Computed values

Formula  Method  Remark  Result
amorphous Si0.88B0.12O1.94  r2SCAN with HSE06's shift  a learned potential made the glass  calculated Tauc gap 8.32 eV; n (λ = 633 nm) 1.445
amorphous SiBAlOxNy (Si:B:Al = 71:24:5, O:N = 37:63)  r2SCAN with HSE06's shift  a learned potential made the glass  calculated Tauc gap 4.89 eV; n (λ = 633 nm) 1.853
amorphous Ge0.06As0.11Se0.83  r2SCAN with HSE06's shift  a learned potential made the glass; this method failed a lab check: Tauc gap, between like materials  calculated Tauc gap 1.59 eV
amorphous Ge25Sb20Se55  r2SCAN with HSE06's shift  a learned potential made the glass; this method failed a lab check: Tauc gap, between like materials  calculated Tauc gap 0.978 eV
amorphous La0.38Al0.3Ge0.17Nb0.15O1.735  r2SCAN with HSE06's shift  a learned potential made the glass  calculated Tauc gap 4.81 eV; n (λ = 633 nm) 1.945
amorphous Hf47Zr28Ta13Al12 oxide  r2SCAN with HSE06's shift  a learned potential made the glass  calculated Tauc gap 5.05 eV; n (λ = 633 nm) 2.085
amorphous Si0.42Ti0.35Ta0.23O2.115  r2SCAN with HSE06's shift  a learned potential made the glass  calculated Tauc gap 4.56 eV; n (λ = 633 nm) 1.881
amorphous SiYBOxNy (Si:Y:B = 67:24:9, O:N = 80:20)  r2SCAN with HSE06's shift  a learned potential made the glass  calculated Tauc gap 5.17 eV; n (λ = 633 nm) 1.726
amorphous BSiZrOxNy (B:Si:Zr = 49:28:23, O:N = 93:7)  r2SCAN with HSE06's shift  a learned potential made the glass  calculated Tauc gap 5.17 eV; n (λ = 633 nm) 1.682
amorphous Si0.54Mg0.28B0.18O1.63  r2SCAN with HSE06's shift  a learned potential made the glass  calculated Tauc gap 6.60 eV; n (λ = 633 nm) 1.532
amorphous Hf0.83Sr0.09La0.08O1.87  r2SCAN with HSE06's shift  a learned potential made the glass  calculated Tauc gap 5.54 eV; n (λ = 633 nm) 2.038
amorphous Ge0.18Te0.49Se0.33  r2SCAN with HSE06's shift  a learned potential made the glass; this method failed a lab check: Tauc gap, between like materials  calculated Tauc gap 0.895 eV